Task: estimate the DFT (PBEsol) result for LiBiS2 (R-3m).
Answer: lowest zone-center optical phonon frequency (negative if imaginary) 94.24 cm^-1